First-principles data

We ran r²SCAN on an In atom (bonded to 4 O; to 5 O without the defect; 2.32 Å from the defect) at an O vacancy (charge +2; the missing O was bonded to 1 In, 1 Ga and 1 Zn; nearest metals In at 2.3 Å, Zn at 2.4 Å, Ga at 2.7 Å, Zn at 2.9 Å and Zn at 3.5 Å) in a-InGaZnO4 at a low density of 4.75 g/cm³ (remark: not checked against measurements; a learned potential made the glass; includes a lasting rearrangement of the glass; without the cell's charged background, about 0.2 eV higher per unit of positive charge; with the core hole its sign may differ) and found that its initial-state chemical shift of the In 1s binding energy from its mean in the defect-free film is 0.80 eV and its initial-state indium 1s core-electron binding energy minus that of the same atom without the defect is 0.89 eV.